{"compound": "theta-phase CuAl2, (112)[1-10] symmetric tilt GB, Mo on Cu site", "system": "site of lowest segregation energy, one solute atom per 0.83 nm²", "method": "r2SCAN meta-GGA", "shortest Mo–Al interatomic distance involving the solute [angstrom]": 2.54, "shortest Mo–Cu interatomic distance involving the solute [angstrom]": 2.65, "net Bader charge of the Mo solute [e]": -2.18, "Voronoi volume of the Mo solute [Å3]": 14.6}
{"compound": "Rh(CH2CHCH2)(CO)2(ads) → Rh(CH2CHCH)(CO)2(ads) + H(ads) on Rh(111) at a H precoverage of 9.9 nm⁻²", "system": "periodic surface cell of 1.01 square nanometres", "method": "r2SCAN+rVV10//rev-vdW-DF2", "remark": "the same calculation in rev-vdW-DF2 missed its lab check on clean surfaces' barriers; the barrier may be too high, as the path starts above the reactants' lowest state; the slab's lower magnetic state isn't used", "forward activation barrier from the adsorbed reactant [eV]": 1.03, "transition-state energy referenced to the vapor-phase reactant [eV]": -2.49, "change in transition-state energy from the clean surface, with both energies relative to the gas [eV]": 0.72}
{"compound": "W_3 cluster on the hydroxylated (-111) surface of monoclinic HfO2 with 2.3 nm⁻² terminal OH and 2.3 nm⁻² bridging OH", "method": "r2SCAN+rVV10", "remark": "this method missed its lab check; reactions weren't searched for, so a lower one may exist", "energy difference E(surface bonds broken) − E(lowest intact form) [eV]": -0.31}
{"compound": "initially clean α-MoO3(010) after 1:2 replacement of oxygen by chlorine (0.8 O nm⁻² replaced)", "system": "in-plane supercell area: 1.29 nm2", "method": "RPBE//r2SCAN+rVV10", "remark": "a rebuilt layer, which a real surface needn't reach; the slab may be too thin", "change in vacuum level on surface modification, aligned to the potential in the slab interior [eV]": -0.19}
{"compound": "CH3CH(CH3)OH* → CH3CH(CH3)O* + H* on Ru(0001) precovered with 4.9 C2H5/nm²", "system": "periodic surface cell of 1.02 square nanometres", "method": "r2SCAN+rVV10//rev-vdW-DF2", "remark": "the same calculation in rev-vdW-DF2 missed its lab check on clean surfaces' barriers; the layer has a lower arrangement that the search missed; the search may have missed a lower arrangement of the layer; any barrier to entering the layer is left out", "transition-state energy referenced to the vapor-phase reactant [eV]": -0.12}
{"compound": "2H-molybdenum disulfide", "space_group": "P63/mmc", "system": "C–C defect pair (CS–CS), 2H polytype, at the measured lattice, charge 0, D3h symmetry, local vibrational mode: the 2nd highest of 5, shared by the defect's C and C, 2-fold degenerate", "method": "DFT (PBEsol)", "harmonic frequency ω [cm^-1]": 690}
{"compound": "amorphous InGaO_x (In/Ga = 1/5)", "system": "O atom (bonded to 3 Ga; 3.66 Å from the defect) at interstitial H (charge -1; as a hydroxyl; nearest metals Ga at 2.4 Å, Ga at 2.5 Å, In at 2.6 Å, Ga at 3.0 Å and Ga at 3.1 Å)", "method": "r2SCAN meta-GGA", "remark": "not checked against measurements; a learned potential made the glass; metals trap two of the electrons, and in HSE06 such forms are almost never as stable as charge +1; without the cell's charged background, about 0.2 eV higher per unit of positive charge; with the core hole its sign may differ", "initial-state contribution to the O 1s binding energy shift from the average over O atoms in the defect-free film [eV]": 0.80, "initial-state oxygen 1s core-electron binding energy minus that of the same atom without the defect [eV]": -0.02}
{"compound": "bare TiN (100) substrate", "system": "B atom (bonded to 3 C, and to N of the surface) of intact adsorbed BMe3, surface concentration Γ = 0.86 nm⁻²", "method": "r2SCAN+rVV10", "shortest B–C bond length [angstrom]": 1.64, "longest B–C bond length [angstrom]": 1.67, "length of the B-N bond to the substrate [angstrom]": 1.69, "vertical position with respect to the top non-H surface atom prior to adsorption [angstrom]": 1.8}
{"compound": "substrate-free Hf0.5Zr0.5O2 film 8 cation layers thick, cut parallel to the (112) plane of the tetragonal P42/nmc crystal", "system": "1 O replaced (2 F for each) per 37 Å² surface cell per side, layer-by-layer Hf/Zr ordering, indices of the 3.6 × 3.6 × 5.2 Å bulk cell", "method": "r2SCAN+rVV10", "remark": "not checked against measurements; it may have no barrier to the lower form; only metastable", "effective coordination number (ECN) in cation layer 1, counting from the face with higher E_vac": 5.6, "effective coordination number (ECN) in cation layer 2, counting from the face with higher E_vac": 6.1, "effective coordination number (ECN) in cation layer 3, counting from the face with higher E_vac": 6.6, "effective coordination number (ECN) in cation layer 4, counting from the face with higher E_vac": 6.4, "effective coordination number (ECN) in cation layer 5, counting from the face with higher E_vac": 6.3, "effective coordination number (ECN) in cation layer 6, counting from the face with higher E_vac": 6.8}
{"compound": "m-zirconia", "system": "Ca–vacancy defect pair (CaZr–VO), charge +1, spin 1/2, on the O site with 3 Zr at a mean 2.09 Å, about C1 symmetry, nucleus: O with 3 Zr at 2.03 to 2.17 Å, 2.96 Å from the atom with the most spin", "method": "r2SCAN on HSE06 geometries", "remark": "this charge is never the stable one", "¹⁷O quadrupolar coupling constant CQ [MHz]": -0.91, "∫(ρ↑ − ρ↓) dV over the atom's Voronoi cell [electrons]": 0.027}
{"compound": "wurtzite aluminum nitride", "space_group": "P63mc", "system": "Y–Y defect pair (YAl–YAl), charge -1, spin 1/2, about Cs symmetry, nucleus: Al with 4 N at 1.87 to 1.90 Å, 5.33 Å from the atom with the most spin", "method": "HSE06 hybrid DFT", "remark": "the isotropic part lacks core polarization", "²⁷Al isotropic hyperfine coupling constant [MHz]": 30.5, "²⁷Al dipolar hyperfine coupling b (A∥ = a_iso + 2b) [MHz]": 1.30}
{"compound": "amorphous InGaZnO_x (In/Ga/Zn molar ratio 3/2/1)", "system": "O atom (bonded to 3 In; 3.71 Å from the defect) at an O vacancy holding one H (charge -1; as H on metal; the missing O was bonded to 1 In, 1 Ga and 2 Zn; nearest metals Ga at 1.8 Å, Zn at 1.8 Å, In at 2.4 Å, Zn at 2.4 Å and Ga at 2.6 Å)", "method": "r2SCAN meta-GGA", "remark": "such values missed their lab check; a learned potential made the glass; it may ionize in a larger cell; metals trap two of the electrons, and in HSE06 such forms are almost never as stable as charge +1", "C_Q(¹⁷O) [MHz]": 5.41, "electric-field-gradient (EFG) asymmetry η": 0.46}
{"compound": "amorphous InGaZnO_x (In/Ga/Zn molar ratio 1/4/1)", "system": "O atom (of a hydroxyl; neighbours Ga at 1.91 Å (which has 4 O), Ga at 1.93 Å (5 O); H at 0.983 Å; 0.98 Å from the defect) at interstitial H (charge +1; as a hydroxyl; nearest metals Ga at 2.4 Å, Ga at 2.4 Å, Ga at 2.8 Å, Zn at 2.9 Å and Ga at 3.0 Å)", "method": "HSE06 ΔSCF on r2SCAN geometries", "remark": "a learned potential made the glass; without the cell's charged background, about 0.2 eV higher per unit of positive charge", "oxygen 1s core-level binding energy minus its mean value in the film without defects [eV]": 1.86}
{"compound": "C on O's site with added H near the interface of amorphous Al2O3 on amorphous InGaZn4O7", "system": "1.9 Å into the amorphous InGaZn4O7 from interface 1", "method": "HSE06 hybrid DFT", "remark": "one site in one model; a metastable level; the passivant doesn't stay bonded at the defect; includes a wider rearrangement of the stack; this method missed its lab check", "thermodynamic transition level ε(+4/+3) relative to the valence band maximum of amorphous InGaZn4O7 [eV]": 1.43}
{"compound": "amorphous InGaO_x (In/Ga = 1/2)", "system": "Ga atom (bonded to 5 O; 3.38 Å from the defect) at interstitial H (charge -1; as a hydroxyl; nearest metals Ga at 2.4 Å, Ga at 2.4 Å, Ga at 2.5 Å, Ga at 2.7 Å and In at 2.9 Å)", "method": "HSE06 on r2SCAN geometries", "remark": "such values missed their lab check; a learned potential made the glass; metals trap two of the electrons, and in HSE06 such forms are almost never as stable as charge +1; includes a lasting rearrangement of the glass", "⁷¹Ga quadrupole coupling C_Q (eQV_zz/h) [MHz]": -20.0}
{"compound": "the gas-phase insertion TiCpCl3 + SiF2 → Ti(SiClF2)CpCl2", "method": "ωB97X-D3(BJ)", "Hirshfeld partial charge on Ti in the reaction product [e]": 0.28, "Hirshfeld partial charge on Si in the reaction product [e]": 0.33}
{"compound": "clean anatase TiO2(001)", "system": "etch step *Ti + *OH + HBr(g) → *Ti-Br + H2O(g) (HBr turning OH into H2O; once the site has reacted with 1 HBr), in-plane supercell area: 1.28 nm2", "method": "r2SCAN+rVV10", "remark": "the surface is metastable, as it has a lower form", "Ti-Br distance after reaction between the atoms meant to be bonded [angstrom]": 4.59}
{"compound": "gas-phase ion-pair formation e⁻ + BMe2(SiMe3) → BMe(SiMe3)⁺ + CH3⁻ + e⁻", "method": "ωB97M-V//ωB97X-D3(BJ)", "remark": "not checked against measurements", "0 K thermochemical limit for the reaction [eV]": 10.08}
{"compound": "bare GaN(10-10)", "system": "ordered monolayer of the phosphonic acid C12H11O3P (R-PO(OH)2 → RPO3H* + H*, R = biphenyl-4-yl, H* on a surface anion), 4.06 molecules per nm², 2 per cell", "method": "optB88-vdW on rev-vdW-DF2 geometries", "remark": "not checked against measurements; protons moved, so the layer isn't quite the equation's product", "energy of reaction per attached molecule starting from the unfunctionalised substrate and the gas (negative if downhill) [eV]": -5.37}
{"compound": "clean α-Al2O3(0001)", "system": "C atom (bonded to 3 H and N) of intact adsorbed HNEtMe, surface concentration Γ = 0.73 nm⁻²", "method": "PBEsol ΔSCF on r2SCAN+rVV10 geometries", "C 1s core ionization energy (relative to the vacuum level of the surface with no adsorbate, calibrated using one experimental peak) [eV]": 291.47}
{"compound": "[Cd(C2HO4)(H2O)5]⁺(aq)", "system": "octahedral, singlet, ligand bound by 1 carboxyl O, protonated at carboxyl O; ligand, in any protonation state: oxalate", "method": "B3LYP-D4/C-PCM with 12 explicit outer waters", "avg. d(Cd–O_carboxyl) [angstrom]": 2.352, "mean Cd–O(water) bond distance [angstrom]": 2.344, "number of hydrogen bonds donated to outer-sphere water molecules": 9, "hydrogen-bond number NHB (donor: outer waters, acceptor: solute)": 5}
{"compound": "wurtzite AlN with Zn on 8.33% of the cation sites and Hf on 8.33% of the cation sites", "system": "(0001) film at -1% biaxial strain, one quasi-random Al40Zn4Hf4N48 cell, uniform polarization reversal through the layered hexagonal structure", "method": "r2SCAN meta-GGA", "remark": "not checked against measurements", "ferroelectric switching barrier [meV per formula unit]": 433.4, "energy of the switched state relative to the initial state, with the dopant sites unchanged [meV per formula unit]": 3.5, "half the switched polarization along c [μC/cm2]": 130.8}
{"compound": "single Cl atom inserted into amorphous W36Si14N50", "system": "average over simulation cells", "method": "r2SCAN on a learned potential's geometries", "remark": "a learned potential made the glass; too high, as those sites weren't relaxed in DFT", "median energy of metastable sites above the most stable site [eV]": 4.88}
{"compound": "thermal ALD of Ni on Ni(111) using Ni(CO)4 and H2", "system": "doses: 10 Pa for 2 s then 100 Pa for 10 s, with 5 s purges", "method": "a mean-field microkinetic model on optB88-vdW//rev-vdW-DF2 (worse than guessing on published processes)", "remark": "this model missed its lab check; the model has no sink for the precursor's carbon, so any that stays limits growth; unlimited, CVD-like growth from an endless supply of gas, with solid C favoured", "net growth per cycle (GPC) of Ni at 200 °C [atoms/nm²]": 5400, "net growth per cycle (GPC) of Ni at 300 °C [atoms/nm²]": 160000}
{"compound": "Ru substituting for Al at the coincidence interface of Al-terminated θ-CuAl2(001) with two sheets of graphene", "system": "one solute per 1.08 nm² of interface, 3:20 surface-cell match, rotation angle 15°, graphene under 3.5% and -0.4% in-plane strain", "method": "RPBE+D4", "remark": "the same calculation in r2SCAN missed its lab check; an idealized interface, with no sites tried inside the graphene; its dispersion energy is unsure; its electronic state is unsure", "Δ(2γ_int) per solute atom in the Rice-Wang model, solute on the CuAl2 fracture surface (negative = embrittling) [eV]": -0.12}
{"compound": "amorphous InGaZnO_x (In/Ga/Zn molar ratio 2/1/3)", "system": "O atom (bonded to 3 In and 1 Zn at 2.05 to 2.29 Å), melt-quench model no. 6, without defects", "method": "r2SCAN meta-GGA", "remark": "such values missed their lab check; a learned potential made the glass", "C_Q(¹⁷O) [MHz]": -1.87, "electric-field-gradient (EFG) asymmetry η": 0.68}
{"compound": "elementary reaction cyclo[CH(SiI2)CHCHCHCH]_ads → cyclo[CH(SiI)CHCHCHCH]_ads + I_ads over Ni/Si-terminated NiSi(010) (axis setting b < a < c)", "method": "r2SCAN+rVV10//rev-vdW-DF2", "remark": "not checked against measurements; a bond is so stretched that an adsorbate may be little more than its pieces", "reaction energy with each species adsorbed separately [eV]": -0.37}
{"compound": "C", "space_group": "Fd-3m", "system": "Nb on C's site, net spin 0 μB at charge +1 and 1 μB at charge 0", "method": "r2SCAN meta-GGA", "remark": "other motions may carry the capture; such barriers missed their lab check, and real ones can be far lower", "Marcus barrier for electron capture in charge state +1 [eV]": 1.21, "non-radiative hole-capture barrier by Marcus theory, starting from charge state 0 [eV]": 0.69}
{"compound": "alpha-quartz SiO2", "space_group": "P3221", "system": "Ga on Si's site next to Mg on Si's site, charge 0, spin 1/2, about C1 symmetry, nucleus: Si with 4 O at 1.58 to 1.72 Å, 2.42 Å from the atom with the most spin", "method": "HSE06 hybrid DFT", "remark": "the isotropic part lacks core polarization", "²⁹Si A-tensor principal component of least magnitude [MHz]": 10.9, "middle principal silicon-29 HFC value by magnitude [MHz]": 12.4, "largest-magnitude principal component of A(²⁹Si) [MHz]": 13.3}
{"compound": "β-gallium oxide", "system": "vanadium atom occupying a Ga lattice site, charge +1, spin 1/2, on the Ga site with 6 O at a mean 2.00 Å, about Cs symmetry, nucleus: V with 6 O at 1.87 to 2.07 Å, part of the defect and with the most spin", "method": "DD-PBE0 on HSE06 geometries", "remark": "transition-metal guests' couplings missed their lab check; the orbital term is left out, and may be large", "isotropic hyperfine constant a_iso of vanadium-51 [MHz]": -114, "A_dip(⁵¹V) (A∥ = A_iso + 2A_dip) [MHz]": -110}
{"compound": "BAs (boron arsenide)", "space_group": "F-43m", "system": "interstitial Li at the core of the 90° Shockley partial dislocation with B core atoms, Burgers vector 1/6⟨112⟩, line along ⟨110⟩, glide plane (111), core structure: glide set, with the double-period reconstruction, one defect per 13.5 Å of line", "method": "HSE06 on r2SCAN geometries", "remark": "the same calculation in r2SCAN missed its lab check in Si; includes the potential of a charged line, which depends on the cell", "Eb to the dislocation (q = +1, Eb > 0 attractive) [eV]": 1.03}
{"compound": "Mo in place of one Si atom 4.5 Å below the Mo/Si-terminated tetragonal MoSi2(110) surface", "method": "rev-vdW-DF2", "height h of Mo above the top atoms of the bare surface [angstrom]": -4.23, "distance of Mo from the ideal lattice position [angstrom]": 0.32, "Mo–Mo separation to the closest molybdenum atom [angstrom]": 2.49, "Mo–Si nearest-neighbour distance [angstrom]": 2.53, "Bader net atomic charge Q(Mo) [e]": 0.31, "maximum host-atom displacement Δr_max [angstrom]": 0.18}